DFT results

Formula, Space group, Case, Theory, Remark, Highest optical phonon frequency at Γ [1/cm]
Sn₃GeO₈, Cmmm, -, SevenNet-0 (machine-learned potential), without LO-TO splitting, 728
YIn₂AlN₄, Pm, -, PET-OMAD-S (machine-learned potential), without LO-TO splitting, 683
Al₂PAs, P-4m2, -, GFN1-xTB (tight binding), without LO-TO splitting, 389
NbTaCSi, R3m, -, MACE-MPA-0 (machine-learned potential), without LO-TO splitting, 553
TiSiC₂, R3m, -0.75% biaxial strain in the (0001) plane, PBEsol, without LO-TO splitting, 759
CrTaO₂S₂, Cmmm, -, MACE-MPA-0 (machine-learned potential), without LO-TO splitting, 698
ZrGa₃, I4/mmm, -, PBEsol, without LO-TO splitting, 251
In₂GaAlO₆, P-6m2, -, SevenNet-l3i5 (machine-learned potential), without LO-TO splitting, 678